DFT results

crystal, space group, case, method, remark, result
Co2HfSi2, I4/mmm, "+2% biaxial strain in the (110) plane, other dimensions held", HLE17, -, DOS within ~0.2 eV of E_F 0.582 states/eV per atom
SrCdO2, P4/mmm, on the lattice of SrCuO2, HSE, -, DOS within ~0.2 eV of E_F 0.117 states/eV per atom
Nb6MoZn, I4/mmm, -, SG4, -, DOS within ~0.2 eV of E_F 1.065 states/eV per atom
Sr3YO, Pm-3m, -, TM, -, DOS within ~0.2 eV of E_F 1.173 states/eV per atom
Hf3S5Te, P3m1, -, rVV10, -, DOS within ~0.2 eV of E_F 0.231 states/eV per atom; Hill-averaged shear modulus G_H 22.88 GPa; Young's modulus (Voigt–Reuss–Hill average) 56.84 GPa; elastic stiffness constant C11 118.2 GPa; elastic stiffness constant C12 23.31 GPa; elastic stiffness constant C13 11.90 GPa
Al4SnSb, P4/mmm, -, vdW-DF2, -, DOS within ~0.2 eV of E_F 0.492 states/eV per atom
La2Al2Te, R-3m, -, GGA-PBEsol, -, DOS within ~0.2 eV of E_F 0.434 states/eV per atom; Hill-averaged shear modulus G_H 41.61 GPa; Young's modulus (Voigt–Reuss–Hill average) 102.5 GPa; elastic stiffness constant C11 127.4 GPa; elastic stiffness constant C12 34.05 GPa; elastic stiffness constant C13 43.90 GPa
SrMgPt2Si2, P-3m1, -, BLYP+SOC, -, DOS within ~0.2 eV of E_F 0.383 states/eV per atom
CaScP, P4/nmm, -, r2SCAN+rVV10, -, DOS within ~0.2 eV of E_F 0.669 states/eV per atom
WMoTaC3, P-6, on the lattice of WMoCrC3, GGA-PBEsol, -, DOS within ~0.2 eV of E_F 0.325 states/eV per atom
MgAg2Cu, I4/mmm, +1.2% biaxial strain in the (110) plane, LDA, -, DOS within ~0.2 eV of E_F 0.288 states/eV per atom; Fermi-surface average of v_F 12.09 10⁵ m/s; strain-induced change in total energy 2.077 meV/atom; mean biaxial stress (tension positive) 2.014 GPa
YScPdCu, F-43m, -, GGA-PBEsol, -, DOS within ~0.2 eV of E_F 0.724 states/eV per atom; Fermi-surface average of v_F 4.830 10⁵ m/s; Hill-averaged shear modulus G_H 28.93 GPa; Young's modulus (Voigt–Reuss–Hill average) 79.03 GPa; elastic stiffness constant C11 139.2 GPa; elastic stiffness constant C12 77.99 GPa
Cu2VTeS3, Cm, +1.5% biaxial strain in the (001) plane, mBEEF, -, DOS within ~0.2 eV of E_F 0.534 states/eV per atom
PdNi3Si4, Amm2, -1% biaxial strain in the (100) plane, GGA-PBEsol, -, DOS within ~0.2 eV of E_F 0.269 states/eV per atom; strain-induced change in total energy 1.781 meV/atom; mean biaxial stress (tension positive) -2.330 GPa
Cu2Co, P-3m1, -, HSE12, -, DOS within ~0.2 eV of E_F 0.305 states/eV per atom; spin polarization near the Fermi level -18.00 %; highest spin magnetic moment among all atomic sites 2.058 Bohr magnetons
L21 TiCo2Ge, -, +1% biaxial strain in the (110) plane, mTASK, doubtful, DOS within ~0.2 eV of E_F 0.168 states/eV per atom; Fermi-surface average of v_F 4.926 10⁵ m/s; spin polarization near the Fermi level 99.69 %; highest spin magnetic moment among all atomic sites 1.356 Bohr magnetons
Ta3MoAsP3, Amm2, -, GGA-PBEsol, -, DOS within ~0.2 eV of E_F 0.376 states/eV per atom; Hill-averaged shear modulus G_H 129.9 GPa; Young's modulus (Voigt–Reuss–Hill average) 323.4 GPa; Poisson's ratio (Hill) 0.245; polycrystalline longitudinal elastic wave velocity v_l 5.971 km s⁻¹; polycrystalline shear wave velocity 3.471 km s⁻¹
Hf2CB, I41/amd, on the lattice of Hf2CN, TM, -, DOS within ~0.2 eV of E_F 0.299 states/eV per atom
VNb2CN2, I4/mmm, -, HISS, -, DOS within ~0.2 eV of E_F 0.303 states/eV per atom
TiAlCu2, P4/nmm, on the lattice of TiNiCu2, HSE, -, DOS within ~0.2 eV of E_F 0.348 states/eV per atom
CoNi2, I4/mmm, +1% biaxial strain in the (001) plane, mBEEF, -, DOS within ~0.2 eV of E_F 0.743 states/eV per atom; Fermi-surface average of v_F 3.997 10⁵ m/s; spin polarization near the Fermi level -58.76 %; highest spin magnetic moment among all atomic sites 1.924 Bohr magnetons; strain-induced change in total energy 2.360 meV/atom; mean biaxial stress (tension positive) 3.226 GPa
Mg3Co2Cu, Cmmm, -, mBEEF, -, DOS within ~0.2 eV of E_F 0.396 states/eV per atom
Ti2S3, C2/m, on the lattice of Sc2S3, LDA, -, DOS within ~0.2 eV of E_F 1.067 states/eV per atom; spin polarization near the Fermi level 3.47 %; highest spin magnetic moment among all atomic sites 0.172 Bohr magnetons
TiRhPtIn, I-4m2, -, vdW-DF-cx, -, DOS within ~0.2 eV of E_F 0.552 states/eV per atom; Fermi-surface average of v_F 2.211 10⁵ m/s
VW2, I4/mmm, -, GGA-PBEsol, -, DOS within ~0.2 eV of E_F 0.440 states/eV per atom; Fermi-surface average of v_F 7.017 10⁵ m/s
ScW2Si2, P4/mbm, -, LDA, -, DOS within ~0.2 eV of E_F 0.569 states/eV per atom
Mo2W5, R-3m, on the lattice of Ti2W5, OFR2, -, DOS within ~0.2 eV of E_F 0.479 states/eV per atom
Ru6Ge2Si, P-6, -, SOGGA, -, DOS within ~0.2 eV of E_F 0.807 states/eV per atom
Hf2ZnN, P63/mmc, at 4.5 GPa, SCAN+rVV10, -, DOS within ~0.2 eV of E_F 0.375 states/eV per atom
Mg3Pd2Cu, P4/mmm, -, LDA, -, DOS within ~0.2 eV of E_F 0.330 states/eV per atom
Ge3Si2C, P3m1, +0.8% biaxial strain in the (11-20) plane, HSE, -, DOS within ~0.2 eV of E_F 0.043 states/eV per atom
Nb5C2N3, P-6m2, -, HISS, -, DOS within ~0.2 eV of E_F 0.312 states/eV per atom